CaY4Cu5 (P4/mmm)
functional: r2SCAN meta-GGA
states at the Fermi level: 0.58 per eV per atom

CoIr2Rh9 (#123)
functional: r2SCAN meta-GGA
states at the Fermi level: 0.99 per eV per atom

BiCsKO3 (#15)
functional: r2SCAN meta-GGA
states at the Fermi level: 0.18 per eV per atom

AgAlZn2 (#25)
functional: r2SCAN meta-GGA
states at the Fermi level: 0.25 per eV per atom

CrN3Sr3 (#176)
functional: r2SCAN meta-GGA
states at the Fermi level: 0.12 per eV per atom

MoPt2 (#71)
functional: r2SCAN meta-GGA
states at the Fermi level: 0.60 per eV per atom

MnFeCo2 (P4/mmm)
functional: r2SCAN meta-GGA
states at the Fermi level: 0.32 per eV per atom

La6Pd6P17 (I-43m)
functional: r2SCAN meta-GGA
states at the Fermi level: 0.22 per eV per atom

In2SnSe (I-42d)
functional: r²SCAN+rVV10
states at the Fermi level: 0.002 per eV per atom

Cu2MgNi (#123)
functional: r2SCAN meta-GGA
states at the Fermi level: 0.23 per eV per atom

NdPtSn (#189)
functional: r2SCAN meta-GGA
states at the Fermi level: 0.29 per eV per atom

Ag4Au5 (I4/mmm)
functional: r2SCAN meta-GGA
states at the Fermi level: 0.28 per eV per atom

O6Pd2Rb3 (#148)
functional: r2SCAN meta-GGA
states at the Fermi level: 0.26 per eV per atom

B2Ca2O6Yb (#12)
functional: r2SCAN meta-GGA
states at the Fermi level: 0.18 per eV per atom

uranium (U) (#63)
functional: r2SCAN meta-GGA
states at the Fermi level: 1.90 per eV per atom

Ag6AsCl12 (#148)
functional: r²SCAN+rVV10
states at the Fermi level: 0.32 per eV per atom